Computed values

Crystal  Space group  Method  Average QTAIM atomic volume of Sc [Å3]  Average QTAIM atomic volume of V [Å3]  Average QTAIM atomic volume of Ru [Å3]
ScV5Ru6  Cmmm  r²SCAN  9.2  9.6  18.3